{"formula": "ScPt5", "sg": "Cmmm", "xc": "r²SCAN", "mean atomic volume [A^3/atom]": 15.6}
{"formula": "Y2Ni3Si6", "sg": "P-3m1, no. 164", "xc": "r²SCAN", "mean atomic volume [A^3/atom]": 15.5}